Computed values

Within HSE06 on r2SCAN+rVV10 geometries, a free-standing (011) film of 5 cation layers cut from monoclinic (P21/c) HfO2 (bare) (remark: not checked against measurements) is found to have a specific surface energy (mean of both faces) of 1.76 J m-2, an energy measured from that of the bulk P21/c monoclinic structure of 818.4 meV per cation and an absolute vacuum-level difference between the two surfaces of 0.62 eV. the sublimation 1/2 Ga2(NEt2)2(tBu)2H2(s) → GaC8H20N(g) (molecular crystal, space group P21/c, 2 formula units per primitive cell) was studied in PBE0-D4//rev-vdW-DF2 (remark: the same calculation in rev-vdW-DF2 missed its lab check on differences between like compounds), where its magnitude of the static lattice energy (vibrations neglected) equals 149.2 kJ mol⁻¹ and its enthalpy of sublimation at 298 K, estimated as the static sublimation energy minus 2RT equals 144.2 kJ mol⁻¹. A Zn atom (bonded to 4 O; 3.76 Å from the defect) at an O vacancy holding one H (charge +1; as H on metal; the missing O was bonded to 1 In, 1 Ga and 2 Zn; nearest metals Ga at 1.9 Å, Zn at 2.1 Å, Zn at 2.5 Å, In at 2.6 Å and Ga at 3.5 Å) in a-InGaZnO₄ cooled at a rate of 3 × 10¹² K/s was studied in HSE06 on r2SCAN geometries (remark: such values missed their lab check; a learned potential made the glass), where its ⁶⁷Zn quadrupole coupling C_Q (eQV_zz/h) equals 27.7 MHz. interstitial F at the metastable form of the coincidence interface of IrAl(110) with O-terminated α-quartz SiO2(0001) (one solute atom per 1.27 nm², matched at 10:6 surface cells, rotated by 0°, SiO2 strained by 1.4% and -0.6%) was studied in RPBE (remark: the same calculation in r2SCAN missed its lab check; an idealized interface, with no sites tried inside the SiO2; the partner has distorted; the clean interface may be only metastable; the conductor would break within itself first; the fracture surfaces are metastable; the bare oxygen-rich face may have a lower form), where its solute-induced change in the work of separation per solute atom in the Rice-Wang model, solute on the IrAl side after fracture (negative = embrittling) equals -1.72 eV. Within r2SCAN+rVV10, a 2-atom Cu cluster on α-cristobalite SiO2(101) with 4.9 single silanols per nm² (lowest heaped or upright form) is found to have a shortest Cu-Cu distance in the cluster of 2.20 Å, a shortest interatomic distance to O in the surface of 1.95 Å, a Bader charge transfer from the cluster to the support (positive when the cluster loses electrons) of 0.12 e, a Hirshfeld-partitioned net spin moment on the supported cluster of 0.0 μ_B and an adhesion energy relative to the free cluster frozen in its supported geometry (positive = bound) of 1.39 eV. a free pair of neutral sulfur and cesium atoms (lowest electronic state found, relative to the separate atoms) was studied in scalar-relativistic ωB97M-V (remark: not checked against measurements), where its two-body interaction energy at 2 Å separation equals 1.440 eV, its two-body interaction energy at 2.2 Å separation equals -0.916 eV and its two-body interaction energy at 2.4 Å separation equals -2.125 eV. Within ωB97M-V//ωB97X-D3(BJ), the gas-phase dissociative electron attachment e⁻ + SbO(OH) → SbO + OH⁻ (remark: not checked against measurements) is found to have a thermochemical reaction threshold ΔE(0 K) of 1.96 eV. the aqueous cleavage of the Ta-O bond of TaO(OH)2-OTaO(OH)2 (a cluster model of Ta2O5) by water (helped by NH3) (3 further explicit waters, etchant at 1 mol/L, hydrolysis) was studied in ωB97M-V/C-PCM//B3LYP-D4 (remark: this method missed its lab check; rough, as its top isn't a saddle; the metal has fewer neighbors than in many solids, so may react far more easily than its film; the metal may hold too few waters; ωB97M-V's barriers on metals are below measured ones; forms with a further bridge, which can be much lower, were left out), where its Gibbs free energy barrier at 25 °C (largest rise from the reactants or any preceding minimum) equals 102.2 kJ mol⁻¹ and its log10 k (Eyring, per bond, k in s⁻¹, 25 °C, 1 M etchant) equals -5.1. heavily silicon-doped InAs (F-43m, 1.1×10²¹ dopant atoms/cm³ on 6.25% of the indium sites) (periodic array of neutral dopants, at the undoped r2SCAN+rVV10 lattice, no spin-orbit coupling) was studied in LAK on r2SCAN geometries (remark: not checked against measurements), where its electron–dopant scattering potential (rms matrix element × cell volume) for states 1.03 Å⁻¹ apart and 1.19 eV from the band edge equals 60 eV Å³. Within r2SCAN+rVV10, a surface Si atom (bonded to 3 Si, and to O of the adsorbate; 0.2 Å below the adsorbate-free surface's top heavy atom) beside reacted Si(OEt)4 (split into C6H15O3Si (on Si) and C2H5O (on Si)) on bare Si(100) in the p(2×2) buckled-dimer reconstruction (coverage 0.85 per nm²) (remark: other products may be lower) is found to have a smallest bonded Si–Si distance of 2.37 Å, a length of the longest silicon–silicon bond of 2.43 Å and a Si(surface)-O(adsorbate) bond distance of 1.67 Å. Within scalar-relativistic LDA, a free pair of neutral scandium and platinum atoms (lowest electronic state found, head-on collision, by centre-of-mass energy) (remark: not checked against measurements) is found to have a r_min at 300 eV of 0.850 Å, a r_min at 1000 eV of 0.631 Å and a r_min at 3000 eV of 0.4491 Å. Within ωB97X-D3(BJ), gaseous LaH(OMe)2⁻ (doublet, anion of: hydridodimethoxolanthanum) is found to have a r(La-H) (center to ligand) of 2.241 Å, a r(La-O) (center to ligand) of 2.206 Å, a θ_H-La-O of 107 ° and an oxygen–lanthanum–oxygen angle of 109 °. Within HSE06//r2SCAN+rVV10, the reaction O(surface) + 2 HF(g) → 2 F(surface) + H2O(g) on fluorinated α-Al2O3(0001), with 15.3 bridging F per nm², after replacing 4.4 O per nm² by 2 F each (1.37 nm² cell) (remark: not checked against measurements; a rebuilt layer, which a real surface needn't reach) is found to have a mean ΔE_rxn from zero up to this coverage of -0.62 eV and an average ΔE of reaction over the coverage range from 2.9 per nm² to the present coverage of -0.99 eV. Within r2SCAN on r2SCAN+rVV10 geometries, a surface Ge atom (bonded to H and 2 Ge, and to C of the adsorbate; 1.4 Å below the adsorbate-free surface's top heavy atom) beside reacted acetylacetone (enol) (inserted into a surface Ge-Si bond) on (100) surface of Si₀.₅Ge₀.₅ with each dimer capped by OH at silicon and H at germanium, the groups alternating sides along the row (coverage 0.82 per nm²) (remark: one random arrangement of the alloy; other products may be lower) is found to have a ground-state Bader charge of Ge of 0.62 e and a final-state Bader charge of Ge, including the core-hole charge of 0.37 e. Within scalar-relativistic r2SCAN, a free pair of neutral neon and chromium atoms (lowest electronic state found) is found to have a highest occupied molecular orbital (HOMO) energy at r = 1.5 Å of -3.53 eV, a highest occupied molecular orbital (HOMO) energy at r = 1.6 Å of -2.53 eV, a highest occupied molecular orbital (HOMO) energy at r = 1.8 Å of -2.92 eV, a highest occupied molecular orbital (HOMO) energy at r = 2 Å of -3.23 eV, a highest occupied molecular orbital (HOMO) energy at r = 2.2 Å of -3.45 eV and a highest occupied molecular orbital (HOMO) energy at r = 2.4 Å of -3.59 eV. Within r2SCAN+rVV10, a fully strained (unrelaxed in-plane) epitaxial V layer on Pt(110) (1 monolayer) (remark: the slab's magnetism may be an artefact) is found to have a work function (WF) of 3.70 eV, a minimum interatomic distance between the first monolayer and substrate Pt of 2.50 Å, a first-layer Bader charge per atom of 1.08 e, a surface-layer spin moment per atom, magnitude, from Hirshfeld analysis of 1.94 μ_B and a d-band centre of the outermost atomic layer, referenced to the Fermi energy of 0.19 eV. the process HfCl(NH₂)₂(g) + e⁻ → Hf(NH₂)₂(g) + Cl⁺(g) + 2e⁻ was studied in ωB97M-V//ωB97X-D3(BJ) (remark: not checked against measurements; the spin-orbit correction may lower a closed shell slightly too much), where its thermochemical reaction threshold ΔE(0 K) equals 18.14 eV. Within scalar-relativistic MP2, a free pair of neutral ruthenium and tungsten atoms (lowest electronic state found, relative to the separate atoms) (remark: not checked against measurements; lacks spin-orbit coupling, which matters here; less sure, as one determinant describes the pair poorly) is found to have a two-body interaction energy at 1.1 Å separation of 127.1 eV. P in an interstitial position (Pᵢ) in cubic Sc₂O₃ (Ia3̄) was studied in r2SCAN with HSE06 band edges (remark: a lower state may be missing; the host's gap may be too narrow), where its E(+1/-1) - E_VBM equals 3.81 eV and its E_CBM - E(+1/-1) equals 1.88 eV. a free pair of neutral hafnium and bismuth atoms (lowest electronic state found, head-on collision, by centre-of-mass energy) was studied in scalar-relativistic r2SCAN (remark: not checked against measurements), where its r_min at 300 eV equals 1.033 Å, its r_min at 1000 eV equals 0.783 Å and its r_min at 3000 eV equals 0.591 Å. wurtzite GaN in which Mg replaces 18.8% of the cations and 6.25% of the N sites are left vacant for charge compensation (stress-free, one quasi-random Ga39Mg9N45 cell, single domain) was studied in r2SCAN+rVV10 (remark: not checked against measurements), where its elastic stiffness constant C11 equals 266 GPa, its elastic stiffness constant C12 equals 111 GPa, its elastic stiffness constant C13 equals 86 GPa, its elastic stiffness constant C33 equals 296 GPa and its elastic stiffness constant C44 equals 72 GPa. A C atom (in CO; bonded to O, and to Ru of the surface; one of 2 alike) of the adsorbed product of the step Co(C5H5)(CO)* → Co(C5H5)* + CO* (earlier: CoCp(CO)2 dissociates at its bond to CO) on pristine Ru(0001) (coverage 0.99 per nm²) was studied in r2SCAN on r2SCAN+rVV10 geometries (remark: not fully relaxed in its magnetic state; may be in another magnetic state; the product may have lower forms), where its ground-state Bader charge of C equals 0.88 e, its final-state Bader charge of C, including the core-hole charge equals 0.21 e and its Bader electrons gained by the adsorbate upon core-hole creation (overestimates the charge transfer) equals 1.11. Within HSE06 ΔSCF, a Si atom (bonded to 4 O at 1.57 to 1.76 Å; 2.6 Å from the defect's centre; 5.4 Å into the amorphous SiO2 from the interface at the C face (000-1) of 4H-SiC) at an O vacancy (charge +2; 3.8 Å into the amorphous SiO2 from the interface at the C face (000-1) of 4H-SiC) in a stack of 4H-SiC/SiO₂ heterostructure formed on the polar faces (remark: atoms' shifts narrowly missed their lab check; one small model of the interface; atoms move off their sites; the frozen core made Si's shifts 12% too large in test molecules) is found to have a change in the same atom's Si 2p binding energy on introducing the defect of 1.96 eV. An In atom (bonded to 5 O at 2.07 to 2.22 Å) in amorphous In-Zn oxide (In:Zn = 1:3) (defect-free, quenched sample 1) was studied in r2SCAN with semicore states (remark: such values missed their lab check, which had only other elements; a learned potential made the glass), where its ¹¹⁵In C_Q equals -170 MHz.